First-principles data

ωB97M-V/SMD//B3LYP-D4 gives intermediate IM2 in the Y-O bond-breaking reaction of HF$_{2}$⁻(aq) with the Y$_{2}$O$_{3}$ model cluster Y(OH)F(H$_{2}$O)-OY(OH)$_{2}$(H$_{2}$O) (3 further explicit waters, etchant at 1 mol/L, a path on which the metal first binds the new group; at this point: with the bond whole and a new group other than water on the metal) a Wiberg index of the scissile Y–O bond to the leaving group of 0.40, an intrinsic atomic orbital partial charge on the central yttrium atom of 1.45 e and an intrinsic atomic orbital (IAO) charge of the departing oxygen of -0.86 e.